First-principles data

WMoS4, sheet | HSE06@PBE | calculated VBM–CBM gap: 2.4 eV
trigonal ordered MoSe1.5Te0.5 (#164) | PET-OMat-S+D3(BJ) (machine-learned potential) | bulk modulus B_0: 53 GPa
monoclinic Mn2SiTeO7 (#8), -2.4% biaxial strain in the (001) plane | PBEsol | maximum first-shell bond length around silicon: 1.853 Å | out-of-plane strain normal to (001): 1.299 %
EuO (Fm-3m) | LAK (remark: doubtful) | density of states N(E) averaged over approximately E_F ± 0.2 eV: 0.420 states/eV per atom | electron spin polarization in an energy window around E_F: 89.85 %